DFT results

Formula, Space group, Method, Result
Sr₂Pd₄AgSb₃, "P4̄m2, no. 115", DFT-r2SCAN, nearest neighbours (Pd–Sb) 2.60 Å; nearest neighbours (Pd–Ag) 2.69 Å; nearest neighbours (Sr–Pd) 3.52 Å
ZrIn₅, "P4/mmm, no. 123", DFT-r2SCAN, nearest neighbours (Zr–In) 3.12 Å; nearest neighbours (In–In) 3.18 Å